DFT results

orthorhombic lanthanum ruthenium germanide (La₃RuGe₃) [Cmcm], (021) slab; r2SCAN; work function φ 2.79 eV
tetragonal intermetallic Ti₄MoIr₃ [I4/mmm], (112) slab; r2SCAN; work function φ 3.86 eV